Crystal & Case & Functional & Remark & Result \\
\hline
amorphous ternary oxide containing indium and gallium in a mole ratio of 1 to 5 & O atom (bonded to 1 In and 2 Ga at 1.87 to 2.10 Å), defect-free, melt-quenched sample 5 & r2SCAN with semicore states & such values missed their lab check; a learned potential made the glass & electric quadrupole coupling constant C_Q of the O-17 nucleus 5.07 MHz \\
amorphous ternary oxide containing gallium and zinc in a mole ratio of 1 to 1 & O atom (bonded to 2 Ga and 1 Zn; 2.86 Å from the defect) at an O vacancy holding two H (charge +2; as one H on metal and a hydroxyl; the missing O was bonded to 2 Ga and 1 Zn; nearest metals Ga at 1.9 Å, Ga at 1.9 Å, Ga at 3.5 Å, Zn at 3.8 Å and Ga at 3.8 Å) & LAK on r2SCAN geometries & such values missed their lab check; a learned potential made the glass; includes a lasting rearrangement of the glass & electric quadrupole coupling constant C_Q of the O-17 nucleus 5.41 MHz \\
non-crystalline In–Ga–Zn oxide with [In]:[Ga]:[Zn] = 1:3:6 & O atom (bonded to 2 Ga and 1 Zn; 3.59 Å from the defect) at an O vacancy (charge 0; the missing O was bonded to 1 Ga and 3 Zn; nearest metals Ga at 1.6 Å, Zn at 1.6 Å, Zn at 2.1 Å, Zn at 2.4 Å and Ga at 3.4 Å) & HSE06 on r2SCAN geometries & such values missed their lab check; a learned potential made the glass & electric quadrupole coupling constant C_Q of the O-17 nucleus 4.16 MHz \\
amorphous In-Ga oxide (In:Ga = 3:1) & O atom (bonded to 2 In and 1 Ga; 2.64 Å from the defect) at an O vacancy holding two H (charge +2; as one H on metal and a hydroxyl; the missing O was bonded to 3 In and 1 Ga; nearest metals Ga at 2.0 Å, In at 2.1 Å, In at 2.2 Å, In at 2.4 Å and In at 3.6 Å) & HSE06 on r2SCAN geometries & such values missed their lab check; a learned potential made the glass & electric quadrupole coupling constant C_Q of the O-17 nucleus 5.49 MHz \\
amorphous ternary oxide containing gallium and zinc in a mole ratio of 1 to 5 & O atom (bonded to 4 Zn; 2.29 Å from the defect) at an O vacancy holding one H (charge +1; as H on metal; the missing O was bonded to 1 Ga and 3 Zn; nearest metals Ga at 1.7 Å, Zn at 2.0 Å, Zn at 2.3 Å, Zn at 2.4 Å and Zn at 3.4 Å) & r2SCAN meta-GGA & such values missed their lab check; a learned potential made the glass & electric quadrupole coupling constant C_Q of the O-17 nucleus 2.56 MHz; quadrupole asymmetry parameter η 0.65 \\
amorphous ternary oxide containing gallium and zinc in a mole ratio of 2 to 1 & O atom (bonded to 3 Ga at 1.84 to 1.95 Å), defect-free, melt-quenched sample 5 & LAK on r2SCAN geometries & such values missed their lab check; a learned potential made the glass & electric quadrupole coupling constant C_Q of the O-17 nucleus 5.56 MHz \\
amorphous In-Zn oxide (In:Zn = 2:1) & O atom (of a hydroxyl; neighbours Zn at 2.05 Å (which has 4 O), In at 2.21 Å (5 O), In at 2.26 Å (4 O); H at 0.975 Å; 0.97 Å from the defect) at interstitial H (charge -1; as a hydroxyl; nearest metals Zn at 2.5 Å, Zn at 2.6 Å, Zn at 2.6 Å, In at 2.7 Å and In at 2.8 Å) & HSE06 on r2SCAN geometries & such values missed their lab check; a learned potential made the glass; it may ionize in a larger cell; metals trap two of the electrons, and in HSE06 such forms are almost never as stable as charge +1 & electric quadrupole coupling constant C_Q of the O-17 nucleus -6.45 MHz; quadrupole asymmetry parameter η 0.62 \\
amorphous ternary oxide containing indium and gallium in a mole ratio of 2 to 1 & O atom (bonded to 3 In and 1 Ga; 2.79 Å from the defect) at an O vacancy with one H 4.1 Å away (charge -1; as H on metal; the missing O was bonded to 1 In and 2 Ga; the metals nearest to the vacant site are In at 1.6 Å, In at 1.6 Å, In at 2.9 Å, In at 3.2 Å and Ga at 3.5 Å) & HSE06 on r2SCAN geometries & such values missed their lab check; a learned potential made the glass; metals trap two of the electrons, and in HSE06 such forms are almost never as stable as charge +1 & electric quadrupole coupling constant C_Q of the O-17 nucleus 2.86 MHz \\
non-crystalline In–Ga–Zn oxide with [In]:[Ga]:[Zn] = 3:2:1 & O atom (bonded to 1 In and 2 Ga; 3.52 Å from the defect) at interstitial H (charge -1; as a hydroxyl; nearest metals In at 2.6 Å, Ga at 2.6 Å, In at 2.6 Å, In at 2.6 Å and Ga at 2.9 Å) & HSE06 on r2SCAN geometries & such values missed their lab check; a learned potential made the glass; it may ionize in a larger cell; metals trap two of the electrons, and in HSE06 such forms are almost never as stable as charge +1; the sign means little, as η is near 1 & electric quadrupole coupling constant C_Q of the O-17 nucleus 4.83 MHz \\
amorphous ternary oxide containing indium and zinc in a mole ratio of 1 to 1 & O atom (bonded to 1 In and 2 Zn; 2.63 Å from the defect) at an O vacancy with one H 2.2 Å away (charge -1; as H on metal; the missing O was bonded to 2 In and 1 Zn; the metals nearest to the vacant site are In at 1.6 Å, In at 1.8 Å, Zn at 2.3 Å, In at 3.2 Å and In at 3.3 Å) & LAK on r2SCAN geometries & such values missed their lab check; a learned potential made the glass; the structure isn't a minimum in HSE06; it may ionize in a larger cell; metals trap two of the electrons, and in HSE06 such forms are almost never as stable as charge +1 & electric quadrupole coupling constant C_Q of the O-17 nucleus 3.43 MHz \\
amorphous ternary oxide containing indium and zinc in a mole ratio of 1 to 5 & O atom (bonded to 1 In and 3 Zn at 2.01 to 2.13 Å), defect-free, melt-quenched sample 4 & LAK on r2SCAN geometries & such values missed their lab check; a learned potential made the glass & electric quadrupole coupling constant C_Q of the O-17 nucleus -3.32 MHz \\
amorphous In-Ga-Zn oxide (In:Ga:Zn = 1:2:1) & O atom (neighbours Zn at 1.87 Å (which has 4 O), Ga at 1.90 Å (3 O), In at 2.04 Å (5 O); 3.27 Å from the defect) at an O vacancy (charge 0; the missing O was bonded to 2 Ga and 1 Zn; nearest metals Zn at 1.6 Å, Ga at 1.7 Å, Ga at 2.3 Å, Ga at 2.8 Å and Zn at 3.7 Å) & HSE06 on r2SCAN geometries & such values missed their lab check; a learned potential made the glass & electric quadrupole coupling constant C_Q of the O-17 nucleus 6.32 MHz; quadrupole asymmetry parameter η 0.45 \\
non-crystalline In–Ga–Zn oxide with [In]:[Ga]:[Zn] = 2:3:1 & O atom (bonded to 1 In and 2 Ga at 1.86 to 2.23 Å), defect-free, melt-quenched sample 6 & r2SCAN with semicore states & such values missed their lab check; a learned potential made the glass & electric quadrupole coupling constant C_Q of the O-17 nucleus 5.21 MHz \\
amorphous ternary oxide containing indium and zinc in a mole ratio of 1 to 3 & O atom (bonded to 4 Zn at 1.93 to 2.03 Å), defect-free, melt-quenched sample 7 & LAK on r2SCAN geometries & such values missed their lab check; a learned potential made the glass & electric quadrupole coupling constant C_Q of the O-17 nucleus -2.02 MHz \\
amorphous ternary oxide containing gallium and zinc in a mole ratio of 1 to 2 & O atom (bonded to 1 Ga and 2 Zn at 1.84 to 1.86 Å), defect-free, melt-quenched sample 5 & r2SCAN with semicore states & such values missed their lab check; a learned potential made the glass & electric quadrupole coupling constant C_Q of the O-17 nucleus 5.51 MHz \\
non-crystalline Ga$_{2}$O$_{3}$ & O atom (bonded to 3 Ga; 3.80 Å from the defect) at interstitial H (charge -1; as H on metal; nearest metals Ga at 1.5 Å, Ga at 2.6 Å, Ga at 2.6 Å, Ga at 2.7 Å and Ga at 3.4 Å) & HSE06 on r2SCAN geometries & such values missed their lab check; a learned potential made the glass; usually not the lowest form at this charge & electric quadrupole coupling constant C_Q of the O-17 nucleus 2.99 MHz \\
non-crystalline In–Ga–Zn oxide with [In]:[Ga]:[Zn] = 1:4:1 & O atom (bonded to 1 In and 2 Ga; 3.91 Å from the defect) at an O vacancy (charge +2; the missing O was bonded to 2 Ga and 1 Zn; nearest metals Ga at 2.1 Å, Ga at 2.4 Å, Ga at 2.8 Å, Ga at 3.0 Å and Zn at 3.2 Å) & LAK on r2SCAN geometries & such values missed their lab check; a learned potential made the glass & electric quadrupole coupling constant C_Q of the O-17 nucleus 4.30 MHz \\
amorphous ternary oxide containing indium and gallium in a mole ratio of 1 to 1 & O atom (bonded to 3 In and 1 Ga; 3.94 Å from the defect) at interstitial H (charge +1; as a hydroxyl; nearest metals Ga at 2.3 Å, Ga at 2.5 Å, In at 2.7 Å, In at 2.8 Å and Ga at 3.3 Å) & HSE06 on r2SCAN geometries & such values missed their lab check; a learned potential made the glass; includes a lasting rearrangement of the glass & electric quadrupole coupling constant C_Q of the O-17 nucleus 1.38 MHz \\
amorphous ternary oxide containing indium and gallium in a mole ratio of 1 to 2 & O atom (bonded to 3 Ga; 3.00 Å from the defect) at an O vacancy holding one H (charge +1; as H on metal; the missing O was bonded to 1 In and 2 Ga; nearest metals Ga at 1.9 Å, In at 2.3 Å, Ga at 2.5 Å, Ga at 2.8 Å and Ga at 3.5 Å) & HSE06 on r2SCAN geometries & such values missed their lab check; a learned potential made the glass & electric quadrupole coupling constant C_Q of the O-17 nucleus 5.98 MHz \\
amorphous ternary oxide containing gallium and zinc in a mole ratio of 5 to 1 & O atom (neighbours Ga at 1.82 Å (which has 4 O), Ga at 1.86 Å (3 O), Zn at 1.95 Å (3 O); 2.93 Å from the defect) at an O vacancy (charge 0; the missing O was bonded to 3 Ga; nearest metals Ga at 1.4 Å, Ga at 1.6 Å, Ga at 2.6 Å, Ga at 3.3 Å and Ga at 3.3 Å) & LAK on r2SCAN geometries & such values missed their lab check; a learned potential made the glass; includes a lasting rearrangement of the glass & electric quadrupole coupling constant C_Q of the O-17 nucleus 5.36 MHz; quadrupole asymmetry parameter η 0.40 \\
low-density amorphous structure of InGaZnO$_{4}$ at 4.75 grams per cubic centimetre & O atom (bonded to 1 In and 2 Ga; 3.84 Å from the defect) at two interstitial H from a split H2 (charge 0; as one H on metal and a hydroxyl; the metals nearest to either H are Zn at 1.9 Å, In at 1.9 Å, Ga at 2.4 Å, In at 2.5 Å and Zn at 3.2 Å) & LAK on r2SCAN geometries & such values missed their lab check; a learned potential made the glass & electric quadrupole coupling constant C_Q of the O-17 nucleus 3.68 MHz \\
non-crystalline In–Ga–Zn oxide with [In]:[Ga]:[Zn] = 1:1:4 & O atom (bonded to 1 In, 2 Ga and 1 Zn; to 1 In, 1 Ga and 1 Zn without the defect; 3.76 Å from the defect) at an O vacancy (charge +2; the missing O was bonded to 1 In, 1 Ga and 2 Zn; nearest metals Zn at 2.6 Å, In at 2.6 Å, Ga at 2.7 Å, Zn at 2.8 Å and Ga at 3.2 Å) & LAK on r2SCAN geometries & such values missed their lab check; a learned potential made the glass & electric quadrupole coupling constant C_Q of the O-17 nucleus -2.42 MHz \\
non-crystalline In–Ga–Zn oxide with [In]:[Ga]:[Zn] = 1:1:2 & O atom (bonded to 2 Ga and 1 Zn; 3.95 Å from the defect) at an O vacancy holding one H (charge +1; as H on metal; the missing O was bonded to 2 Ga and 1 Zn; nearest metals Ga at 1.7 Å, Zn at 2.1 Å, Ga at 2.4 Å, Zn at 3.5 Å and Zn at 3.6 Å) & LAK on r2SCAN geometries & such values missed their lab check; a learned potential made the glass & electric quadrupole coupling constant C_Q of the O-17 nucleus 5.33 MHz \\
amorphous In-Ga-Zn oxide (In:Ga:Zn = 3:1:2) & O atom (bonded to 1 In and 2 Ga; 2.60 Å from the defect) at interstitial H (charge -1; as a hydroxyl; nearest metals Ga at 2.4 Å, Ga at 2.5 Å, In at 2.6 Å, In at 2.7 Å and Zn at 3.2 Å) & LAK on r2SCAN geometries & such values missed their lab check; a learned potential made the glass; it may ionize in a larger cell; metals trap two of the electrons, and in HSE06 such forms are almost never as stable as charge +1 & electric quadrupole coupling constant C_Q of the O-17 nucleus 5.39 MHz \\